DFT results

crystal & symmetry & case & method & remark & result \\
\hline
HfZrO$_4$ (hafnium zirconium oxide) & #7 & N$_{\mathrm{O}}$–Y$_{\mathrm{Zr}}$ center, polar orthorhombic phase, Hf and Zr in alternate (001) planes, charge +3, spin 1/2, on the O site with 1 Hf and 2 Zr at a mean 2.11 Å, about C1 symmetry, nucleus: Y with 7 O at 2.09 to 2.77 Å and 1 N at 2.35 Å, part of the defect, 2.35 Å from the atom with the most spin & HSE06 & - & atomic spin population (Voronoi partitioning) 0.020 electrons; PAW-sphere s spin population of the atom 0.001 electrons; site-projected net spin of p character (PAW sphere) 0.013 electrons; d-projected spin magnetization within the atom's PAW sphere 0.021 electrons; N$_f$↑ − N$_f$↓ in the atom's PAW sphere 0.005 electrons \\
m-HfO$_2$ & - & Ba$_{\mathrm{Hf}}$–C$_{\mathrm{O}}$ center, charge +1, spin 1/2, on the O site with 3 Hf at a mean 2.08 Å, about C1 symmetry, nucleus: Hf with 7 O at 2.01 to 2.25 Å, 3.15 Å from the atom with the most spin & DD-PBE0 on HSE06 geometries & this charge is never the stable one & atomic spin population (Voronoi partitioning) 0.014 electrons \\
diamond cubic Si & #227 & As$_{\mathrm{Si}}$–Se$_{\mathrm{Si}}$ center, charge 0, spin 1/2, about C3v symmetry, nucleus: Si with 4 Si at 2.36 Å, 3.68 Å from the atom with the most spin, mean of 6 alike & PBEsol on HSE06 geometries & probably depends on the cell's size & atomic spin population (Voronoi partitioning) 0.012 electrons \\
tetragonal SrTiO$_3$ & - & Ag$_{\mathrm{Ti}}$, charge -2, spin 1/2, about Ci symmetry, nucleus: Ag with 6 O at 2.07 to 2.24 Å, part of the defect and with the most spin & r²SCAN on HSE06 geometries & some of the distortion may be the host's own & atomic spin population (Voronoi partitioning) 0.496 electrons \\
wurtzite AlN & #186 & B$_{\mathrm{Al}}$–Y$_{\mathrm{Al}}$ center, charge +1, spin 1/2, about Cs symmetry, nucleus: Al with 4 N at 1.85 to 1.91 Å, 1.91 Å from the atom with the most spin, mean of 2 alike & PBEsol on HSE06 geometries & - & atomic spin population (Voronoi partitioning) 0.002 electrons \\
zinc-blende InP & - & Se$_{\mathrm{P}}$–Va$_{\mathrm{In}}$ center, charge -1, spin 1/2, about Cs symmetry, nucleus: In with 4 P at 2.54 to 2.57 Å, 2.55 Å from the atom with the most spin, mean of 2 alike & PBEsol on HSE06 geometries & - & atomic spin population (Voronoi partitioning) 0.008 electrons \\
cubic Y2O3 & Ia-3 & interstitial H next to interstitial O, charge 0, spin 1/2, about C1 symmetry, nucleus: Y with 7 O at 2.25 to 2.36 Å, 2.25 Å from the atom with the most spin & PBEsol on HSE06 geometries & this charge is never the stable one & atomic spin population (Voronoi partitioning) -0.005 electrons \\
alpha-quartz SiO$_2$ & - & Hg$_{\mathrm{Si}}$, charge -1, spin 1/2, about C2 symmetry, nucleus: Hg with 4 O at 1.98 to 2.20 Å, part of the defect and with the most spin & r²SCAN on HSE06 geometries & - & atomic spin population (Voronoi partitioning) 0.225 electrons \\
3C-SiC & F-43m & Pt on Si's site, 3C polytype, charge 0, spin 1, about Cs symmetry, nucleus: C with 3 Si at 1.84 to 1.88 Å and 1 Pt at 2.04 Å, 2.04 Å from the atom with the most spin, mean of 2 alike & r²SCAN on HSE06 geometries & the ground state is unsure & atomic spin population (Voronoi partitioning) 0.190 electrons \\
B4 ZnO & - & Ag$_{\mathrm{Zn}}$–Li$_{\mathrm{Zn}}$ center, charge 0, spin 1, about Cs symmetry, nucleus: Ag with 4 O at 2.10 to 2.12 Å, part of the defect and with the most spin & r²SCAN on HSE06 geometries & - & atomic spin population (Voronoi partitioning) 0.534 electrons \\
monoclinic ZrO$_2$ & - & Sc$_{\mathrm{Zr}}$–Sc$_{\mathrm{Zr}}$ center, charge -1, spin 1/2, about C1 symmetry, nucleus: Sc with 7 O at 2.06 to 2.27 Å, part of the defect, 2.15 Å from the atom with the most spin & DD-PBE0 on HSE06 geometries & this charge is never the stable one & atomic spin population (Voronoi partitioning) -0.011 electrons \\
anatase TiO$_2$ & - & Co$_{\mathrm{Ti}}$, charge +1, spin 1, about Cs symmetry, nucleus: Ti with 6 O at 1.94 to 2.00 Å, 3.01 Å from the atom with the most spin & PBEsol on HSE06 geometries & a lower, rearranged state exists; another electronic state than HSE06's & atomic spin population (Voronoi partitioning) 0.003 electrons \\
zircon-type HfSiO$_4$ & - & Si$_{\mathrm{Hf}}$–Y$_{\mathrm{Hf}}$ center, charge -2, spin 1/2, about C1 symmetry, nucleus: Y with 8 O at 2.18 to 2.39 Å, part of the defect, 3.2 Å from the atom with the most spin & PBEsol on HSE06 geometries & - & atomic spin population (Voronoi partitioning) 0.001 electrons \\
hexagonal La2O3 & P-3m1 & Cu on La's site, charge +2, spin 1, about C1 symmetry, nucleus: La with 7 O at 2.29 to 2.69 Å, 2.67 Å from the atom with the most spin & PBEsol on HSE06 geometries & a lower, rearranged state exists & atomic spin population (Voronoi partitioning) 0.013 electrons \\
wurtzite GaN & #186 & Ru$_{\mathrm{Ga}}$, charge 0, spin 1/2, about Cs symmetry, nucleus: Ru with 4 N at 2.00 to 2.04 Å, part of the defect and with the most spin & HSE06 & - & atomic spin population (Voronoi partitioning) 0.702 electrons; PAW-sphere s spin population of the atom 0.002 electrons; site-projected net spin of p character (PAW sphere) 0.024 electrons; d-projected spin magnetization within the atom's PAW sphere 0.605 electrons \\
zinc-blende GaP & - & Mg$_{\mathrm{Ga}}$–Zn$_{\mathrm{Ga}}$ center, charge -1, spin 1/2, about Cs symmetry, nucleus: P with 2 Ga at 2.32 Å, 1 Zn at 2.36 Å and 1 Mg at 2.52 Å, with the most spin & r²SCAN on HSE06 geometries & probably depends on the cell's size & atomic spin population (Voronoi partitioning) 0.235 electrons \\
diamond-cubic Ge & - & Bi$_{\mathrm{Ge}}$–S$_{\mathrm{Ge}}$ center, at the measured lattice, charge 0, spin 1/2, about Cs symmetry, nucleus: Ge with 4 Ge at 2.45 Å, 6.15 Å from the atom with the most spin, mean of 2 alike & DD-PBE0 on HSE06 geometries & this charge is never the stable one; sensitive to the k-mesh & atomic spin population (Voronoi partitioning) 0.026 electrons \\
tetragonal rutile SnO$_2$ & - & Rh$_{\mathrm{Sn}}$, charge 0, spin 1/2, about D2h symmetry, nucleus: Sn with 6 O at 2.06 to 2.07 Å, 3.7 Å from the atom with the most spin, mean of 4 alike & DD-PBE0 on HSE06 geometries & - & atomic spin population (Voronoi partitioning) 0.000 electrons \\
zinc-blende GaAs & F-43m & Ga on As's site next to Ga on As's site, charge +1, spin 1/2, about Cs symmetry, nucleus: Ga with 5 Ga at 2.38 to 2.91 Å, part of the defect, 2.91 Å from the atom with the most spin & PBEsol on HSE06 geometries & the ground state is unsure & atomic spin population (Voronoi partitioning) -0.002 electrons \\
sinoite (Si$_2$N$_2$O) & - & F$_{\mathrm{O}}$–P$_{\mathrm{Si}}$ center, charge +1, spin 1/2, about C1 symmetry, nucleus: Si with 1 O at 1.61 Å and 3 N at 1.71 to 1.76 Å, 3.07 Å from the atom with the most spin & r²SCAN on HSE06 geometries & - & atomic spin population (Voronoi partitioning) 0.008 electrons \\
alpha-Al$_2$O$_3$ & #167 & C$_{\mathrm{Al}}$–Ga$_{\mathrm{Al}}$ center, charge 0, spin 1/2, about C1 symmetry, nucleus: Ga with 6 O at 1.79 to 2.23 Å, part of the defect, 3.18 Å from the atom with the most spin & DD-PBE0 on HSE06 geometries & this charge is never the stable one & atomic spin population (Voronoi partitioning) 0.008 electrons \\
BN & F-43m & Cr on B's site, charge 0, spin 3/2, about C2v symmetry, nucleus: B with 4 N at 1.53 to 1.58 Å, 2.66 Å from the atom with the most spin, mean of 4 alike & r²SCAN on HSE06 geometries & - & atomic spin population (Voronoi partitioning) 0.019 electrons \\
rutile GeO2 & P42/mnm & Tc on Ge's site, charge +2, spin 1/2, about D2h symmetry, nucleus: Tc with 6 O at 1.88 Å, part of the defect and with the most spin & DD-PBE0 on HSE06 geometries & - & atomic spin population (Voronoi partitioning) 0.846 electrons \\